First-principles data

## NbBO4 (#141)
AFQMC on cohesion (against r2SCAN) results
cohesive energy correction ΔE_coh from AFQMC: 0.01 eV/atom

## Sr3SnS4 (#65)
AFQMC on cohesion (against r2SCAN+rVV10) results
cohesive energy correction ΔE_coh from AFQMC: -0.12 eV/atom

## ZnIn2SiAs4 (#121)
AFQMC on cohesion (against r2SCAN) results
cohesive energy correction ΔE_coh from AFQMC: 0.06 eV/atom

## BaCa2P2 (#164)
AFQMC on cohesion (against r2SCAN+rVV10) results
cohesive energy correction ΔE_coh from AFQMC: -0.33 eV/atom

## BaSn3S4 (#6)
AFQMC on cohesion (against r2SCAN) results
cohesive energy correction ΔE_coh from AFQMC: 0.10 eV/atom

## sinoite (disilicon dinitride oxide)
AFQMC on cohesion (against r2SCAN) results
cohesive energy correction ΔE_coh from AFQMC: 0.05 eV/atom

## Rb2GeTeO6 (R3)
AFQMC on cohesion (against r2SCAN) results
cohesive energy correction ΔE_coh from AFQMC: 0.00 eV/atom

## K2S2 (P-62m)
AFQMC on cohesion (against r2SCAN+rVV10) results
cohesive energy correction ΔE_coh from AFQMC: -0.06 eV/atom

## Sr2Ca2As2O (#139)
AFQMC on cohesion (against r2SCAN+rVV10) results
cohesive energy correction ΔE_coh from AFQMC: -0.34 eV/atom

## strontium peroxide (#139)
AFQMC on cohesion (against r2SCAN+rVV10) results
cohesive energy correction ΔE_coh from AFQMC: -0.20 eV/atom

## CsSc(SeO4)2 (#147)
AFQMC on cohesion (against r2SCAN+rVV10) results
cohesive energy correction ΔE_coh from AFQMC: -0.11 eV/atom

## half-Heusler lithium zinc phosphide
AFQMC on cohesion (against r2SCAN) results
cohesive energy correction ΔE_coh from AFQMC: 0.03 eV/atom

## lithium metaplumbate (#15)
AFQMC on cohesion (against r2SCAN) results
cohesive energy correction ΔE_coh from AFQMC: 0.15 eV/atom

## tetrafluorosilane (#217)
AFQMC on cohesion (against r2SCAN) results
cohesive energy correction ΔE_coh from AFQMC: 0.03 eV/atom

## K3Cu3As2 (#166)
AFQMC on cohesion (against r2SCAN+rVV10) results
cohesive energy correction ΔE_coh from AFQMC: -0.26 eV/atom

## Cs2NaTlF6 (#225)
AFQMC on cohesion (against r2SCAN) results
cohesive energy correction ΔE_coh from AFQMC: 0.01 eV/atom

## monoclinic aluminium niobate (#12)
AFQMC on cohesion (against r2SCAN) results
cohesive energy correction ΔE_coh from AFQMC: 0.01 eV/atom

## Ca4AsCl5 (#12)
AFQMC on cohesion (against r2SCAN) results
cohesive energy correction ΔE_coh from AFQMC: -0.10 eV/atom

## thortveitite-type magnesium diphosphate
AFQMC on cohesion (against r2SCAN) results
cohesive energy correction ΔE_coh from AFQMC: -0.03 eV/atom

## KLi2Sb (#225)
AFQMC on cohesion (against r2SCAN+rVV10) results
cohesive energy correction ΔE_coh from AFQMC: 0.02 eV/atom

## SrCa2P2 (#164)
AFQMC on cohesion (against r2SCAN) results
cohesive energy correction ΔE_coh from AFQMC: -0.16 eV/atom

## RbNa2P (#225)
AFQMC on cohesion (against r2SCAN+rVV10) results
cohesive energy correction ΔE_coh from AFQMC: -0.06 eV/atom

## lithium zinc thiophosphate (#82)
AFQMC on cohesion (against r2SCAN) results
cohesive energy correction ΔE_coh from AFQMC: 0.06 eV/atom

## Sr2SiS4 (#11)
AFQMC on cohesion (against r2SCAN) results
cohesive energy correction ΔE_coh from AFQMC: 0.04 eV/atom